First-principles data

MgZrNi2(110) surface (Fm-3m, No. 225), 8.7 Å thick; PBEsol; calculated band-gap energy: 0.00 eV